DFT results

At the optB86b-vdW on r2SCAN geometries level, vacancy-mediated beryllium diffusion in hexagonal molybdenum monocarbide (MoC) (P-6m2) (C sublattice, paired with V_C, rich limits at the elemental references or the onset of spontaneous vacancy formation, other compounds not considered) (remark: the same calculation in r2SCAN missed its lab check; diffusion in real samples may be far faster) shows an activation energy for diffusion including vacancy formation in the molybdenum-rich limit of 3.62 eV and an activation energy for diffusion including vacancy formation in the carbon-rich limit of 4.07 eV.

At the RPBE on r2SCAN geometries level, vacancy-mediated iridium diffusion in hexagonal tantalum disilicide (TaSi2) (P6222) (Ta sublattice, paired with V_Ta, rich limits at the elemental references or the onset of spontaneous vacancy formation, other compounds not considered) (remark: the same calculation in r2SCAN missed its lab check; an upper bound; a lower path may be missing; diffusion in real samples may be far faster) shows an activation energy for diffusion including vacancy formation in the tantalum-rich limit of 8.18 eV and an activation energy for diffusion including vacancy formation in the silicon-rich limit of 6.85 eV.

At the PBEsol on r2SCAN geometries level, Cr migration by the vacancy mechanism in W (Pm-3n) (on W's site, paired with a vacancy of W) (remark: the same calculation in r2SCAN missed its lab check on differences between solutes) shows an activation energy for diffusion including vacancy formation, thermal equilibrium vacancies of 6.47 eV and an activation energy of diffusion at a fixed vacancy concentration of 2.72 eV.

At the r2SCAN meta-GGA level, Re migration by the vacancy mechanism in Os (P63/mmc) (on Os's site, paired with a vacancy of Os) (remark: this method missed its lab check on differences between solutes) shows an activation energy for diffusion including vacancy formation, thermal equilibrium vacancies of 6.53 eV and an activation energy of diffusion at a fixed vacancy concentration of 3.26 eV.

At the optB86b-vdW on r2SCAN geometries level, Ca migration by the vacancy mechanism in HfN (Fm-3m) (on Hf's site, paired with a vacancy of Hf, rich limits set by the pure elements or spontaneous vacancies, ignoring other compounds) (remark: the same calculation in r2SCAN missed its lab check; diffusion in real samples may be far faster) shows an activation energy for diffusion including vacancy formation in the hafnium-rich limit of 6.42 eV and an activation energy for diffusion including vacancy formation in the nitrogen-rich limit of 4.76 eV.

At the optB86b-vdW on r2SCAN geometries level, vacancy-mediated nickel diffusion in cubic AlOs (Pm-3m) (Al sublattice, paired with V_Al, rich limits at the elemental references or the onset of spontaneous vacancy formation, other compounds not considered) (remark: the same calculation in r2SCAN missed its lab check; an upper bound; diffusion in real samples may be far faster) shows an activation energy for diffusion including vacancy formation in the osmium-rich limit of 5.70 eV and an activation energy for diffusion including vacancy formation in the aluminum-rich limit of 6.44 eV.

At the r2SCAN meta-GGA level, Ca migration by the vacancy mechanism in NbAl3 (I4/mmm) (on Al's site, paired with a vacancy of Al, rich limits set by the pure elements or spontaneous vacancies, ignoring other compounds) (remark: this method missed its lab check; diffusion in real samples may be far faster) shows an activation energy for diffusion including vacancy formation in the niobium-rich limit of 3.30 eV and an activation energy for diffusion including vacancy formation in the aluminum-rich limit of 3.94 eV.

According to optB86b-vdW on r2SCAN geometries, aluminum vacancy diffusion in cubic AlSc (Pm-3m) (self-diffusion, μ limits set by elemental reference phases or by vacancy formation energy reaching zero, no competing compounds included) (remark: the same calculation in r2SCAN missed its lab check; the whole cell distorts, so it may depend on the cell's size; an upper bound; diffusion in real samples may be far faster) has an activation energy for diffusion including vacancy formation in the scandium-rich limit of 2.96 eV and an activation energy for diffusion including vacancy formation in the aluminum-rich limit of 3.91 eV.

According to r2SCAN meta-GGA, vacancy-mediated tantalum diffusion in trigonal Al3Ni2 (P-3m1) (Al sublattice, paired with V_Al, rich limits at the elemental references or the onset of spontaneous vacancy formation, other compounds not considered) (remark: this method missed its lab check; diffusion in real samples may be far faster) has an activation energy for diffusion including vacancy formation in the nickel-rich limit of 2.79 eV and an activation energy for diffusion including vacancy formation in the aluminum-rich limit of 3.86 eV.

According to r2SCAN meta-GGA, vacancy-mediated osmium diffusion in cubic hafnium carbide (HfC) (Fm-3m) (Hf sublattice, paired with V_Hf, rich limits at the elemental references or the onset of spontaneous vacancy formation, other compounds not considered) (remark: this method missed its lab check; a lower path may be missing; diffusion in real samples may be far faster) has an activation energy for diffusion including vacancy formation in the hafnium-rich limit of 12.24 eV and an activation energy for diffusion including vacancy formation in the carbon-rich limit of 10.79 eV.

At the r2SCAN meta-GGA level, vacancy-mediated platinum diffusion in tetragonal iridium oxide (IrO2) (P42/mnm) (Ir sublattice, paired with V_Ir, rich limits at the elemental references or the onset of spontaneous vacancy formation, other compounds not considered) (remark: this method missed its lab check; a structure wasn't relaxed in its final electronic state; diffusion in real samples may be far faster) shows an activation energy for diffusion including vacancy formation in the iridium-rich limit of 8.70 eV and an activation energy for diffusion including vacancy formation in the oxygen-rich limit of 5.84 eV.

At the optB86b-vdW on r2SCAN geometries level, vacancy-mediated vanadium diffusion in tetragonal Al3Ru2 (I4/mmm) (Ru sublattice, paired with V_Ru, rich limits at the elemental references or the onset of spontaneous vacancy formation, other compounds not considered) (remark: the same calculation in r2SCAN missed its lab check; an upper bound; diffusion in real samples may be far faster) shows an activation energy for diffusion including vacancy formation in the ruthenium-rich limit of 5.36 eV and an activation energy for diffusion including vacancy formation in the aluminum-rich limit of 3.69 eV.

According to RPBE on r2SCAN geometries, Sc migration by the vacancy mechanism in Ti2N (P42/mnm) (on Ti's site, paired with a vacancy of Ti, rich limits set by the pure elements or spontaneous vacancies, ignoring other compounds) (remark: the same calculation in r2SCAN missed its lab check; diffusion in real samples may be far faster) has an activation energy for diffusion including vacancy formation in the titanium-rich limit of 5.62 eV and an activation energy for diffusion including vacancy formation in the nitrogen-rich limit of 3.85 eV.

According to RPBE on r2SCAN geometries, vacancy-mediated palladium diffusion in hexagonal niobium disilicide (NbSi2) (P6222) (Nb sublattice, paired with V_Nb, rich limits at the elemental references or the onset of spontaneous vacancy formation, other compounds not considered) (remark: the same calculation in r2SCAN missed its lab check; an upper bound; diffusion in real samples may be far faster) has an activation energy for diffusion including vacancy formation in the niobium-rich limit of 7.90 eV and an activation energy for diffusion including vacancy formation in the silicon-rich limit of 6.32 eV.

At the optB86b-vdW on r2SCAN geometries level, Pt migration by the vacancy mechanism in TiB2 (P6/mmm) (on Ti's site, paired with a vacancy of Ti, rich limits set by the pure elements or spontaneous vacancies, ignoring other compounds) (remark: the same calculation in r2SCAN missed its lab check; may not be converged with the cell's size; diffusion in real samples may be far faster) shows an activation energy for diffusion including vacancy formation in the titanium-rich limit of 9.86 eV and an activation energy for diffusion including vacancy formation in the boron-rich limit of 6.57 eV.

According to optB86b-vdW on r2SCAN geometries, vacancy-mediated iron diffusion in hexagonal rhenium (Re) (P63/mmc) (occupying the Re lattice site, associated with a missing Re atom) (remark: the same calculation in r2SCAN missed its lab check on differences between solutes) has an activation energy for diffusion including vacancy formation, thermal equilibrium vacancies of 4.93 eV and an activation energy of diffusion at a fixed vacancy concentration of 1.59 eV.

According to r2SCAN meta-GGA, vacancy-mediated rhodium diffusion in cubic niobium (Nb) (Im-3m) (occupying the Nb lattice site, associated with a missing Nb atom) (remark: this method missed its lab check on differences between solutes) has an activation energy for diffusion including vacancy formation, thermal equilibrium vacancies of 4.17 eV and an activation energy of diffusion at a fixed vacancy concentration of 1.39 eV.

At the optB86b-vdW on r2SCAN geometries level, vacancy-mediated zirconium diffusion in cubic AlMo3 (Pm-3n) (Mo sublattice, paired with V_Mo, rich limits at the elemental references or the onset of spontaneous vacancy formation, other compounds not considered) (remark: the same calculation in r2SCAN missed its lab check; an upper bound; diffusion in real samples may be far faster) shows an activation energy for diffusion including vacancy formation in the molybdenum-rich limit of 6.38 eV and an activation energy for diffusion including vacancy formation in the aluminum-rich limit of 6.07 eV.

According to RPBE on r2SCAN geometries, vacancy-mediated osmium diffusion in hexagonal hafnium diboride (HfB2) (P6/mmm) (Hf sublattice, paired with V_Hf, rich limits at the elemental references or the onset of spontaneous vacancy formation, other compounds not considered) (remark: the same calculation in r2SCAN missed its lab check; may not be converged with the cell's size; an upper bound; diffusion in real samples may be far faster) has an activation energy for diffusion including vacancy formation in the hafnium-rich limit of 8.87 eV and an activation energy for diffusion including vacancy formation in the boron-rich limit of 5.94 eV.

At the PBEsol on r2SCAN geometries level, vacancy-mediated zinc diffusion in trigonal divanadium nitride (V2N) (P-31m) (substitutional on the V site, paired with a V vacancy, chemical potentials limited by the elemental phases or spontaneous vacancy formation, competing compounds neglected) (remark: the same calculation in r2SCAN missed its lab check; a structure wasn't relaxed in its final electronic state; diffusion in real samples may be far faster) shows an activation energy for diffusion including vacancy formation in the vanadium-rich limit of 5.57 eV and an activation energy for diffusion including vacancy formation in the nitrogen-rich limit of 3.89 eV.

At the PBEsol on r2SCAN geometries level, vacancy-mediated rhenium diffusion in hexagonal titanium silicon carbide (Ti3SiC2) (P63/mmc) (occupying the Si lattice site, associated with a missing Si atom) (remark: the same calculation in r2SCAN missed its lab check; diffusion in real samples may be far faster) shows an activation energy of diffusion with equilibrium vacancies, referenced to bulk Si of 3.27 eV.

According to r2SCAN meta-GGA, vacancy-mediated hafnium diffusion in orthorhombic rhodium silicide (RhSi) (Pnma) (Rh-substitutional, in a pair with V_Rh, axes chosen so that c > a > b, rich limits at Δμi = 0 or zero vacancy formation energy, whichever is reached first, without other compounds) (remark: this method missed its lab check; may not be converged with the cell's size; an upper bound; diffusion in real samples may be far faster) has an activation energy for diffusion including vacancy formation in the rhodium-rich limit of 5.52 eV and an activation energy for diffusion including vacancy formation in the silicon-rich limit of 3.83 eV.

At the RPBE on r2SCAN geometries level, vacancy-mediated iridium diffusion in cubic tantalum (Ta) (Im-3m) (occupying the Ta lattice site, associated with a missing Ta atom) (remark: the same calculation in r2SCAN missed its lab check on differences between solutes) shows an activation energy for diffusion including vacancy formation, thermal equilibrium vacancies of 4.57 eV and an activation energy of diffusion at a fixed vacancy concentration of 1.62 eV.

According to PBEsol on r2SCAN geometries, Ti migration by the vacancy mechanism in Ni2Si (Pnma) (on Ni's site, paired with a vacancy of Ni, axes b < a < c, rich limits set by the pure elements or spontaneous vacancies, ignoring other compounds) (remark: the same calculation in r2SCAN missed its lab check; diffusion in real samples may be far faster) has an activation energy for diffusion including vacancy formation in the nickel-rich limit of 2.73 eV and an activation energy for diffusion including vacancy formation in the silicon-rich limit of 1.79 eV.